DFT results

triclinic Sn₄WO₁₁ (P1̄, No. 2) / DFT-HSE06 / computed Eg (direct) 3.65 eV / computed band gap including spin-orbit coupling 3.65 eV
monoclinic TlVCl₆ (C2/c, No. 15) / DFT-HSE06 / computed Eg (direct) 1.73 eV